Computed values

Calculations on a copper dopant on a platinum site in half-Heusler TiPtGe [F-43m] (1 in 8) with PBE (remark: doubtful: the moment doesn't fit the electron count, so bands are partly filled on this k-mesh) yield a net spin moment of the cell of 0.627 μB and a largest spin moment on one atom of 0.070 μB.